DFT results

When an Al–N defect pair (AlZr–NO) in monoclinic zirconium dioxide (space group P2_1/c) (charge +1, spin 1/2, on the O site with 3 Zr at a mean 2.09 Å, about C1 symmetry, nucleus: Zr with 7 O at 2.01 to 2.37 Å, 2.97 Å from the atom with the most spin) is calculated with DD-PBE0 on HSE06 geometries (remark: this charge is never the stable one; the isotropic part is numerically unsure by about 3 MHz; the isotropic part lacks core polarization), the ⁹¹Zr isotropic hyperfine coupling constant is -4.78 MHz.